First-principles data

1. clean W(110) surface, reaction HfCp(OMe)3 → C8H13HfO3* + H* (by C-H scission; HfCp(OMe)3 = (cyclopentadienyl)trimethoxohafnium) at a full inhibitor layer of aniline (bound by aniline → C6H6N* + ½ H2; 2.0 per nm²), 1.48 nm² surface unit cell, gas-phase pressure of 10 Pa: transition-state theory on r2SCAN+rVV10 (remark: not checked against measurements; with estimated vibrations) Arrhenius activation energy of the reaction from the adsorbed state at 250 °C 0.33 eV, lg(A/s⁻¹) for the forward reaction of the adsorbed reactant, T = 250 °C 7.1, log10[k(250 °C)/s⁻¹] for the adsorbed precursor state reacting 3.9, log kb (base 10, backward reaction, s⁻¹) at 250 °C 5.6, log10 of the reaction probability per impingement at T = 250 °C -4.7
2. amorphous Al2O3 with 7.2 F per nm², reaction MoO2Cl2 → MoO2Cl* + Cl* at a full inhibitor layer of aniline (bound by aniline → aniline*; 0.9 per nm²), 1.11 nm² cell, gas at 10 Pa: transition-state theory on ωB97M-V//r2SCAN+rVV10 (remark: not checked against measurements; from a constrained structure, not a true saddle; one patch of a glass that a learned potential made; the constraint may raise the top; the slab has a lower form; with estimated vibrations) Arrhenius activation energy of the reaction from the adsorbed state at 400 °C 0.52 eV, log10[k(400 °C)/s⁻¹] for the adsorbed precursor state reacting 9.3, log10 of the gross forward rate per site in s⁻¹ at 400 °C, not corrected for the reverse reaction 2.8
3. a-Si3N4 surface bearing 4.3 NH2 groups and 4.3 NH groups per nm², reaction [C5H7O2]* + Mo(MeCp)(CO)2(NO) → [C5H7O2]Mo(MeCp)(CO)(NO)* + CO (Mo(MeCp)(CO)2(NO) = dicarbonyl(methylcyclopentadienyl)(nitrosyl)molybdenum) at a full inhibitor layer of acetylacetone (enol) (bound by Hacac + NH2* → C5H7O2* + NH3; 3.4 per nm²), 1.16 nm² surface unit cell, gas-phase pressure of 10 Pa: transition-state theory on HSE06-D3(BJ)//r2SCAN+rVV10 (remark: not checked against measurements; from a constrained structure, not a true saddle; its edge-sharing tetrahedra may be unusually reactive; one patch of a glass that a learned potential made; the slab has a lower form; with estimated vibrations) Arrhenius activation energy of the reaction from the adsorbed state at 250 °C 1.79 eV, log10[k(250 °C)/s⁻¹] for the adsorbed precursor state reacting -4.9, log kb (base 10, backward reaction, s⁻¹) at 250 °C 6.1, log10 of the reaction probability per impingement at T = 250 °C -17.6
4. bare TiN(100), reaction SiH2I2 → SiH2I* + I* at a full inhibitor layer of aniline (bound by aniline → C6H6N* + ½ H2; 4.5 per nm²), less one molecule per cell,, 1.78 nm² cell, gas at 10 Pa: transition-state theory on rev-vdW-DF2//r2SCAN+rVV10 (remark: not checked against measurements; an unconfirmed saddle; with estimated vibrations) Arrhenius activation energy of the reaction from the adsorbed state at 400 °C 0.41 eV, log10[k(400 °C)/s⁻¹] for the adsorbed precursor state reacting 10.2, log kb (base 10, backward reaction, s⁻¹) at 400 °C 10.6, log10 of the gross forward rate per site in s⁻¹ at 400 °C, not corrected for the reverse reaction 1.9
5. clean Ru(0001) surface, reaction CHO2* + H2O → HCOOH + OH* at a full inhibitor layer of HCOOH (bound by HCOOH → CHO2* + ½ H2; 7.6 per nm²), 1.57 nm² surface unit cell, gas-phase pressure of 10 Pa: transition-state theory on rev-vdW-DF2//r2SCAN+rVV10 (remark: r2SCAN+rVV10 missed its lab check on layers' densities and losses) Arrhenius activation energy of the reaction from the adsorbed state at 250 °C 1.76 eV, log10[k(250 °C)/s⁻¹] for the adsorbed precursor state reacting -3.8, log10 of the reaction probability per impingement at T = 250 °C -14.1
6. amorphous SiO2 surface bearing 4.1 OH groups per nm², reaction O-H* + MoCl5 → O-MoCl4* + HCl at a full inhibitor layer of (3-aminopropyl)triethoxysilane (bound by APTES + H* → SiC7H18NO2* + C2H6O; 1.4 per nm²), less one molecule per cell,, 1.45 nm² surface unit cell, gas-phase pressure of 10 Pa: transition-state theory on r2SCAN+rVV10 (remark: not checked against measurements; an unconfirmed saddle; one patch of a glass that a learned potential made; the slab has a lower form; with estimated vibrations) Arrhenius activation energy of the reaction from the adsorbed state at 400 °C 1.11 eV, lg(A/s⁻¹) for the forward reaction of the adsorbed reactant, T = 400 °C 13.2, log10[k(400 °C)/s⁻¹] for the adsorbed precursor state reacting 4.9, log kb (base 10, backward reaction, s⁻¹) at 400 °C 9.5, log10 of the reaction probability per impingement at T = 400 °C -2.0
7. clean Cu(111) surface, reaction [C5H7O2]* + Hf(NEtMe)4 → NEtMe* + [C5H7O2]Hf(NEtMe)3* (Hf(NEtMe)4 = tetrakis(ethylmethylamido)hafnium) at a full inhibitor layer of acetylacetone (enol) (bound by Hacac → C5H7O2* + ½ H2; 2.7 per nm²), less one molecule per cell,, 1.48 nm² surface unit cell, gas-phase pressure of 10 Pa: transition-state theory on rev-vdW-DF2//r2SCAN+rVV10 (remark: not checked against measurements; from a constrained structure, not a true saddle; with estimated vibrations) Arrhenius activation energy of the reaction from the adsorbed state at 250 °C 0.09 eV, log10[k(250 °C)/s⁻¹] for the adsorbed precursor state reacting 11.6, log10 of the gross forward rate per site in s⁻¹ at 250 °C, not corrected for the reverse reaction 3.3
8. amorphous TiO2 with 4.1 OH per nm², reaction C4H12NOSi* + H2O → C4H13NOSi + OH* at a full inhibitor layer of bis(dimethylamino)dimethylsilane (bound by SiMe2(NMe2)2 + H* → SiC4H12N* + C2H7N; 2.0 per nm²), 1.46 nm² cell, gas at 10 Pa: transition-state theory on rev-vdW-DF2//r2SCAN+rVV10 (remark: r2SCAN+rVV10 missed its lab check on layers' densities and losses; a higher saddle may lie on the way; one patch of a glass that a learned potential made) Arrhenius activation energy of the reaction from the adsorbed state at 250 °C 0.97 eV, log10[k(250 °C)/s⁻¹] for the adsorbed precursor state reacting 2.9, log kb (base 10, backward reaction, s⁻¹) at 250 °C 5.3, log10 of the reaction probability per impingement at T = 250 °C -8.9
9. amorphous HfO2 with 6.7 OH per nm², carrying the product of O-H* + RuO4 → O-RuO3(OH)*, reaction RuO3(OH)* + H2 → (RuO3(OH)·H2)* (with its H-H bond parted), 1.19 nm² surface unit cell, gas-phase pressure of 10 Pa: transition-state theory on rev-vdW-DF2//r2SCAN+rVV10 (remark: not checked against measurements; one patch of a glass that a learned potential made) Arrhenius activation energy of the reaction from the adsorbed state at 250 °C 0.17 eV, log10[k(250 °C)/s⁻¹] for the adsorbed precursor state reacting 9.1, log kb (base 10, backward reaction, s⁻¹) at 250 °C -14.7, log10 of the reaction probability per impingement at T = 250 °C -3.3
10. Cu2O(100) with 5.6 bridging OH per nm² (a model of copper's native oxide), reaction O-H* + MoCl5 → O-MoCl4* + HCl at a full inhibitor layer of bis(dimethylamino)dimethylsilane (bound by SiMe2(NMe2)2 + H* → SiC4H12N* + C2H7N; 1.4 per nm²), 1.43 nm² cell, gas at 10 Pa: transition-state theory on rev-vdW-DF2//r2SCAN+rVV10 (remark: not checked against measurements; an unconfirmed saddle; with estimated vibrations) Arrhenius activation energy of the reaction from the adsorbed state at 400 °C 0.70 eV, log10[k(400 °C)/s⁻¹] for the adsorbed precursor state reacting 7.9, log kb (base 10, backward reaction, s⁻¹) at 400 °C 6.7, log10 of the reaction probability per impingement at T = 400 °C 0.0
11. clean Mo(110) surface, reaction MoCl5 → MoCl4* + Cl* at a full inhibitor layer of imidazole (bound by imidazole → C3H3N2* + ½ H2; 5.9 per nm²), 1.54 nm² surface unit cell, gas-phase pressure of 10 Pa: transition-state theory on r2SCAN+rVV10 (remark: not checked against measurements; each molecule is taken to wait as the bound ion; the adsorbed precursor is ionized, so this holds only at about one per cell; with estimated vibrations) Arrhenius activation energy of the reaction from the adsorbed state at 400 °C 1.79 eV, lg(A/s⁻¹) for the forward reaction of the adsorbed reactant, T = 400 °C 12.0, log10[k(400 °C)/s⁻¹] for the adsorbed precursor state reacting -1.4, log10 of the gross forward rate per site in s⁻¹ at 400 °C, not corrected for the reverse reaction -1.4